First-principles data

Formula; Space group; Case; Theory; Remark; Result
NbRu2Al; P4/mmm; (110) facet, 8.7 Å thin film; r²SCAN; -; theoretical band gap 0.00 eV
Hf5ZrRuS; P1; -; PET-OMat-S (machine-learned potential); -; "Voigt–Reuss–Hill shear modulus 47.68 GPa; E_VRH 126.5 GPa; highest Γ-point phonon frequency of the simulation cell 449.7 cm⁻¹; ΔH_mix relative to Zr6RuS (P-1) and Hf6RuS (P-1) 8.064 meV per atom; Poisson's ratio (Voigt–Reuss–Hill average) 0.326; polycrystalline longitudinal sound velocity 4.045 km s⁻¹"
Zr10Ga6N; P-31m; neutral N_Ga center, 34-site supercell, all Δμ = 0 relative to the elemental phases; r²SCAN+D3(BJ); -; ΔEf -0.16 eV
Rh8Al; I4/mmm; -; HSE06; -; near-Fermi-level density of states (DOS, window half-width ≈ 0.4 eV) 1.034 states/eV per atom
Ta4NbW5; P4/mmm; Hf_Nb center, 1 in every 4 substituted; PET-OMat-S (machine-learned potential); -; substitution energy 0.45 eV
Mo3S3Se2Te; P3m1; neutral V_S center (site 2 of 3), cell size N_atoms = 36; rVV10; doubtful; "total spin magnetic moment of the cell 0.261 μ_B; largest on-site spin moment 0.078 μ_B"
Hf2NiP; P-1; Se substituting for P, 1 in 8; PET-OMat-S (machine-learned potential); -; substitution energy 0.99 eV
NbCo5; F-43m; Zr_Nb center, 1 in every 4 substituted; r²SCAN; -; "cell parameter a 6.630 Å; average bond length at the dopant site (16 nearest neighbors) 2.812 Å; relative variation of the volume per atom 1.325 %"
Sb2Se; P-3m1; neutral Sb_Se center (6-fold site), in the antimony-rich limit, using a cell of 36 atoms; MS1; doubtful: it includes the strain energy of another functional's geometry; ΔEf 0.31 eV
KHfO3; C2/m; neutral V_K center, cell size N_atoms = 40; r²SCAN+D3(BJ); -; "total spin magnetic moment of the cell 1 μ_B; largest on-site spin moment 0.180 μ_B"
La3MnInS7; P6_3; -; MACE-MPA-0 (machine-learned potential); not the ground state; bulk modulus B 47 GPa
SrPb3Te4; Cmmm; neutral V_Sr center, cell size N_atoms = 32; PBEsol; -; "theoretical largest eigenvalue gap in the neighborhood of the Fermi level 0.870 eV; theoretical highest occupied to lowest unoccupied eigenvalue gap 0.000 eV"
ZrTiV2N4; R-3m; P substituting for N (next to 3 Ti and 3 Zr), 4.17% P; r²SCAN; doubtful: the cells may differ in a second way, such as a distortion that only some of them made, so their differences needn't come from the stated change; near-Fermi-level density of states (DOS, window half-width ≈ 0.4 eV) 0.544 states/eV per atom
Sr2AsI; -; (11-20) film, about 9 Å thick (on the ordered crystal's own axes), with P for the outermost As; HSEsol; -; EA 1.97 eV
CaCu6Si2; P4/mmm; neutral Si_Cu center (6-fold site), 36-site supercell, all Δμ = 0 relative to the elemental phases; PBEsol; -; ΔEf -0.07 eV
Pb10TeSSe8; P-1; -; LAK; doubtful; conduction-band effective mass 0.18 m_0